compound, system, method, remark, Arrhenius activation energy of the surface reaction starting from the adsorbed state at 250 °C [eV], "log k (base 10, k in s⁻¹) for the surface reaction from the adsorbed state at 250 °C", "log10 k_r (reverse reaction, k_r in s⁻¹) at 250 °C", Arrhenius activation energy for desorption of the gaseous product at 250 °C [eV], "250 °C desorption rate constant of the gaseous product, as log10(k/s⁻¹)", log10 of the reaction probability per surface collision at 250 °C
a-SiO₂ (4.1 OH/nm²), "reaction CH3O3S* + H2 → MeSO3H + H* at a full inhibitor layer of methanesulfonic acid (bound by MeSO3H + OH* → CH3SO3* + H2O; 3.4 per nm²), 10 Pa gas pressure, 1.45 nm² cell", transition-state theory on optB88-vdW//r²SCAN+rVV10, r2SCAN+rVV10 missed its lab check on layers' densities and losses; one patch of a glass that a learned potential made; the slab has a lower form, 1.84, -7.8, 1.4, 0.71, 10.0, -20.0